[PBEsol] Ca2LaInN (P4/mmm): resistivity–mean free path product in the basal plane = 18.16 10⁻¹⁶ Ω m², c-axis resistivity–mean free path product = 17.11 10⁻¹⁶ Ω m², isotropic Poisson ratio (VRH) = 0.243, polycrystalline longitudinal sound velocity = 4.699 km s⁻¹, polycrystalline transverse sound velocity = 2.737 km s⁻¹, Debye temperature from elastic constants = 312.6 K
[GW (G₀W₀@r2SCAN)] PbCd4S3Se2 (C2/m): theoretical E_g (direct) = 1.674 eV
[r2SCAN] Ti3Fe (Immm): lowest q = 0 optical phonon frequency ν_opt (minus sign if imaginary) = 143.2 1/cm
[HSEsol+SOC] MgYAl (P63/mmc): D(E) averaged from about 0.2 eV below to about 0.2 eV above E_F = 0.434 states/eV per atom
[HSE06] V3Se (Pm-3n), on the lattice of Nb3Se: lowest q = 0 optical phonon frequency ν_opt (minus sign if imaginary) = -245.2 1/cm
[MACE-MPA-0 (machine-learned potential)] CdZnIn4O8 (R3m), biaxially strained by -0.8% in the (0001) plane: volume per atom = 13.7 Å³ per atom
[HSE06] In2Sc3N5 (C2/m): lowest q = 0 optical phonon frequency ν_opt (minus sign if imaginary) = 131.6 1/cm
[PET-MAD-S 1.6 (machine-learned potential)] SrSnO3 (Imma), [010]–[100] shear strain: +2.25%: strain energy E_s = 0.858 meV atom⁻¹, shear stress σ_s = 1.155 GPa